First-principles data

crystal  space group  system  functional  result
NiVO3  P-1  -  r²SCAN  formation energy per atom -2.06 eV per atom
Cs2Ta2Te3S3  C2, No. 5  -  r2SCAN+rVV10  B_0 21 GPa
Tl2MoO6  Aea2, No. 41  -  HSE  theoretical band gap 1.40 eV
Ba3Co4Al17 (0 1 0)  Cmmm, No. 65  spin-restricted  r²SCAN  electron work function 1.81 eV
Sr2SnSe3  C2/c, No. 15  -  r²SCAN  B_0 47 GPa
Sc3Hf4Ge6Te  Pmmn, No. 59  -  r2SCAN+rVV10  G-modulus 53 GPa; modulus of elasticity in tension 134 GPa
LaCu2O4  C2/c, No. 15  -  r2SCAN+U  formation energy per atom -1.87 eV per atom
Mg2Rh2Al  I4/mmm, No. 139  -  r²SCAN  magnetization M 0.00 Bohr magnetons per atom